First-principles data

| Formula | Symmetry | Method | V/N [Å³/atom] |
|---|---|---|---|
| Na3LiV4O12 | No. 5 | DFT (PBE) | 14.2 |